compound, space group, method, remark, result
Nb2PdSe2S4, C2/m, r²SCAN + spin-orbit coupling, "The undoped crystal's own electrons and holes change the coefficient by 10 μV/K or more up to 10²¹ per cm³ at 300 K, up to 10²¹ at 600 K and up to 10²¹ at 900 K, and the second set's often at heavier doping and lower temperature too. Those values, of which some even have their sign reversed, hang on the overlap, and on giving electrons and holes the same relaxation time. r2SCAN can close a real gap", thermoelectric power of the undoped crystal at 300 K -6 μV/K
tetragonal Sc2Cu2In, P4/mbm, DFT (r2SCAN), -, hyperbolic bandwidth 0.00 eV
tetragonal BaSm2FeS5, I4/mcm, DFT (r2SCAN), 4f levels left out, computed electronic band gap 0.44 eV
hexagonal CuAuAl2O4, P-6m2, DFT (r2SCAN), -, hole–LO-phonon Fröhlich coupling αh 0.909; hole polaron binding energy 75 meV; hole effective mass including the polaron correction 1.2 m_e